DFT results

monoclinic Ga6InP4Sb3 in Cm, uniaxially strained by +1.5% along [010], zero transverse strain by hybrid DFT (HSE06) → strong-absorption onset (α = 10 μm⁻¹) 2.237 eV, optical reflectance for 589 nm light 35.62 %, refractive index at 589 nm 3.922, extinction coefficient at 589 nm 0.381, refractive index at 193 nm 1.337, extinction coefficient at 193 nm 2.793